DFT results

r²SCAN+rVV10 predicts that the etch step (*Si)2(*SiH)SiCl + Cl(g) → (*Si)(*SiH)SiCl2 + *Si• (Cl• breaking the Si-Si back bond) on Si(100)(2×1)-H, one H atop each dimer atom (1.18 nm² supercell) (remark: without the halogen atom's spin-orbit coupling) has a difference in zero-point vibrational energy between the product and the separated reactants of 0.02 eV.